First-principles data

the stannite Cu2CdSiTe4(001) surface was studied in DFT (r2SCAN) (remark: may be polar), where its γ_surf equals 0.8 J/m^2. Within DFT (r2SCAN), the orthorhombic MnSnN2(120) surface in Pna21 is found to have a γ_surf of 1.1 J/m^2. the tetragonal Li2BeTe2(101) surface in I-42d was studied in DFT (r2SCAN) (remark: perhaps lowered by a distortion), where its γ_surf equals 0.4 J/m^2. The (001) surface of TlCu4TeSe2 in P4/mmm was studied in DFT (r2SCAN), where its γ_surf equals 0.2 J/m^2.